{"compound": "N occupying the oxygen site in underdense a-InGaZnO4 (ρ = 5.24 g cm⁻³)", "system": "at an O site with original Zn–O bonds of 2.02 and 2.04 Å and In–O bonds of 2.22 and 2.23 Å", "method": "HSE06 (relaxed in HSE06)", "remark": "a learned potential made the glass; not checked against measurements, and a related check on crystals missed; one site in one model", "energy of the oxygen vacancy filling reaction with half a molecule of N2 (defect charge 0 unfilled and -1 filled, Fermi level at the conduction band minimum, negative if favoured) [eV]": -0.33, "energy of the oxygen vacancy filling reaction with half a molecule of N2 (defect charge +2 unfilled and -1 filled, Fermi level at the conduction band minimum, negative if favoured) [eV]": -0.59}
{"compound": "amorphous SiO2 with 4.1 F per nm², with adsorbed HCl", "system": "molecularly adsorbed at 0.69 per nm²", "method": "RPA+rSE@PBEsol//r²SCAN+rVV10", "remark": "not checked against measurements; one small patch, and a learned potential made the glass; the surface is metastable, as it has a lower form", "adsorption energy (negative if bound) [eV]": -0.25}